LaPdAu2 (Cmcm) by r2SCAN -> field gradient Vzz (Au) -5.49 ×10²¹ V/m², field gradient's asymmetry (Au) 0.95, quadrupole coupling size (Au) 72.6 MHz, highest NQR line (Au) 41.5 MHz
Ba2CaZn (P4/mmm) by r2SCAN -> quadrupole coupling size (Ca) 0.118 MHz, highest NQR line (Ca) 0.025 MHz, field gradient Vzz (Zn) 1.00 ×10²¹ V/m², field gradient's asymmetry (Zn) 0.00, quadrupole coupling size (Zn) 2.96 MHz, highest NQR line (Zn) 0.888 MHz
Ti7Sn3O20 (Cmmm) by r2SCAN with spin–orbit coupling -> undoped Seebeck coefficient (a, 900 K) -48 μV/K, undoped Seebeck coefficient (b, 900 K) 608 μV/K, undoped Seebeck coefficient (c, 900 K) -738 μV/K
Ta2IrSe6 (C2/m) by r2SCAN+rVV10 -> field gradient Vzz (Ir) 8.36 ×10²¹ V/m², field gradient's asymmetry (Ir) 0.45, quadrupole coupling size (Ir) 165 MHz, highest NQR line (Ir) 85.2 MHz
Co6AuP4 (P-6m2) by r2SCAN with spin–orbit coupling -> magnetic anisotropy constant 0.0093 MJ/m³, magnetic anisotropy energy 0.0024 meV per magnetic atom
LiB6C (Amm2), holes by HSE06 with spin–orbit coupling -> highest power factor over relaxation time (with a coefficient of at least 100 microvolt per K, 300 K) 2.9 ×10¹⁰ W/(m K² s)
Ba2InTaO6 (Fm-3m), La(Ba), in the growth that favours it most by r2SCAN with HSE06 band edges (remark: further charges may be stable) -> formation energy with Fermi level in mid gap 0.25 eV
orthorhombic YAlO3, Mn on Y's site, in the growth that favours it most by r2SCAN with HSE06 band edges -> formation energy with Fermi level in mid gap 0.61 eV
YbAgAuSi2 (I-4m2), 197Au Mössbauer effect by r2SCAN -> quadrupole splitting (Au) -0.77 mm/s, field gradient Vzz (Au) -7.28 ×10²¹ V/m², field gradient's asymmetry (Au) 0.00
BaPbO3 (Imma) by HSE06 with spin–orbit coupling -> undoped conductivity over relaxation time (c, 300 K) 0.00026 ×10¹⁸ per Ω m s, undoped conductivity over relaxation time (c, 600 K) 0.075 ×10¹⁸ per Ω m s, undoped conductivity over relaxation time (c, 900 K) 0.61 ×10¹⁸ per Ω m s
Mg3CrTa3N8 (R-3m) by r2SCAN with spin–orbit coupling -> orbital moments (spins along [0.50 1 −0.09], Cr) -0.021 μB, orbital moments (spins along [0.50 1 −0.09], Ta) -0.001 μB, orbital moments (spins along a, Cr) -0.020 μB
BaAu (Cmcm) by r2SCAN -> field gradient Vzz (Au) 9.43 ×10²¹ V/m², field gradient's asymmetry (Au) 0.64